Simulation summary

Task: estimate the r2SCAN result for MgRhTi [P4/nmm].
Answer: bandwidth of hyperbolic dispersion 0.00 eV and mean imaginary part of the interband dielectric function from 800 to 2500 nm 38

Q: What does r2SCAN give for Au3Nb12Ta [Pmmm]?
A: The bandwidth of hyperbolic dispersion is 0.00 eV and the mean imaginary part of the interband dielectric function from 800 to 2500 nm is 73.

Task: estimate the r2SCAN+rVV10 result for BiScSe [P4/nmm].
Answer: bandwidth of hyperbolic dispersion 0.80 eV and mean imaginary part of the interband dielectric function from 800 to 2500 nm 14

Q: What does r2SCAN give for DyGa4Ni [Cmcm]?
A: The bandwidth of hyperbolic dispersion is 0.00 eV and the mean imaginary part of the interband dielectric function from 800 to 2500 nm is 44.

Q: What does r2SCAN give for HSiSr [R-3m]?
A: The bandwidth of hyperbolic dispersion is 0.31 eV and the mean imaginary part of the interband dielectric function from 800 to 2500 nm is 2.9.

Task: estimate the r2SCAN result for In2Pd3Sr [P6/mmm].
Answer: bandwidth of hyperbolic dispersion 0.00 eV and mean imaginary part of the interband dielectric function from 800 to 2500 nm 28

Q: What does r2SCAN+rVV10 give for As2P3STh6 [C2/m]?
A: The bandwidth of hyperbolic dispersion is 0.00 eV and the mean imaginary part of the interband dielectric function from 800 to 2500 nm is 19.

Q: What does r2SCAN give for YRh4Ga6 [P-6m2]?
A: The bandwidth of hyperbolic dispersion is 0.00 eV and the mean imaginary part of the interband dielectric function from 800 to 2500 nm is 50.